Within r2SCAN+U, the (210) surface of Cs3NiF7 [P4/mbm] (ending in Cs over CsF (out of CsNiF), F and 2 F and, on the other side, ending in 2 F over Cs, F, Cs, Ni (out of CsNiF), F and F) is found to have a mean E_surf of 0.24 J/m2, an energy of filled surface states above the top of the valence band of 0.36 eV, an energy of the lowest unoccupied surface state below the CBM of 0.27 eV and a half the trace of the mean surface stress tensor (tensile positive) of 0.2 N/m.
The (001) surface of YMn2Ge2 [I4/mmm] (ending in Y over Ge and 2 Mn and, on the other side, ending in Ge over 2 Mn) was studied in r2SCAN, where its mean E_surf equals 1.48 J/m2 and its half the trace of the mean surface stress tensor (tensile positive) equals -0.1 N/m.
The (10-11) surface of CaIr3Si7 [R-3c] (ending in IrSi over Ca and, on the other side, ending in Si over Si and IrSi) was studied in r2SCAN, where its mean E_surf equals 1.72 J/m2 and its half the trace of the mean surface stress tensor (tensile positive) equals 0.7 N/m.
the (100) HfTaCr4 surface [F-43m] (terminated by a half-occupied layer of Hf, with 2 Cr beneath) was studied in r2SCAN, where its mean E_surf equals 3.52 J/m2 and its half the trace of the mean surface stress tensor (tensile positive) equals 4.0 N/m.
Within r2SCAN, the (110) A15 triniobium germanide surface (Ge-terminated, with Nb beneath and, on the other side, Nb-terminated, with Nb and Nb beneath) is found to have a mean E_surf of 2.05 J/m2 and a half the trace of the mean surface stress tensor (tensile positive) of 2.4 N/m.
Within r2SCAN, the (11-20) UFe3B2 surface [P6/mmm] (UFeB2-terminated, with 2 Fe beneath and, on the other side, terminated by 2 Fe, with UFeB2 beneath) is found to have a mean E_surf of 2.56 J/m2 and a half the trace of the mean surface stress tensor (tensile positive) of 0.9 N/m.
Within r2SCAN, the (100) Fe2CoGa surface [F-43m] (terminated by a half-occupied layer of FeCo, with FeGa beneath) is found to have a mean E_surf of 2.26 J/m2 and a half the trace of the mean surface stress tensor (tensile positive) of 1.0 N/m.
the (110) AgCd2AlS4 surface [I-42m] (AgAlS2-terminated, with S beneath and, on the other side, S-terminated, with 2 Cd beneath) was studied in r2SCAN, where its mean E_surf equals 0.52 J/m2 and its half the trace of the mean surface stress tensor (tensile positive) equals 0.3 N/m.
Within r2SCAN, the (110) LiCa2Si3 surface [Pnnm] (Ca-terminated, with Si and Ca beneath and, on the other side, Ca-terminated, with Si and Li beneath) is found to have a mean E_surf of 0.98 J/m2 and a half the trace of the mean surface stress tensor (tensile positive) of 0.6 N/m.
The (001) surface of Ca2Pt4Ge3Si [P-4m2] (ending in Ca over Pt and, on the other side, ending in Ge over 2 Pt) was studied in r2SCAN, where its mean E_surf equals 1.14 J/m2 and its half the trace of the mean surface stress tensor (tensile positive) equals -0.3 N/m.
Within r2SCAN, the (111) lacunar spinel GaV4Se8 surface [F-43m] (V-terminated, with 3 Se beneath and, on the other side, Ga-terminated, with Se beneath) is found to have a mean E_surf of 0.52 J/m2 and a half the trace of the mean surface stress tensor (tensile positive) of -0.6 N/m.
the (10-11) V5Ga2C3 surface [R-3m] (V-terminated, with C, Ga, V and V beneath and, on the other side, Ga-terminated, with V, V, C, C and V beneath) was studied in r2SCAN, where its mean E_surf equals 2.32 J/m2 and its half the trace of the mean surface stress tensor (tensile positive) equals 2.3 N/m.